Computed values

1. HfNbC2 (No. 166), V_Nb[0] center, 28-atom cell: r2SCAN density of states within about 0.4 eV of the Fermi level 0.225 states/eV per atom
2. Ta2NbWAl12 (No. 47): PBEsol lattice constant a 3.832 Å, lattice constant b 7.611 Å, lattice constant c 8.451 Å
3. 4H-silicon carbide, (10-10)-oriented surface, 5.4 Å film, hydrogen-capped: AM05 ionization potential 5.03 eV
4. MnBi (manganese bismuth) (No. 194), (11-20)-oriented surface, 8.6 Å film: LDA work function 4.45 eV
5. ZnSnCTe (R3m), (11-20) surface, 5.6 Å film: PBEsol calculated band gap 0.00 eV
6. PdNiGe2 (No. 31), V_Ni[0] center, 32-atom cell: PBEsol mean outward shift of the defect site's first shell of neighbours -0.018 Å, largest shift of a host atom 0.090 Å
7. InGaS3 (R3c): LDA mean electron effective mass 0.07 electron masses
8. Al3Ga5Te2Se2S4 (No. 1): SevenNet-l3i5 (machine-learned potential) transverse speed of sound in a polycrystal 1.819 km/s, elastic Debye temperature 201.6 K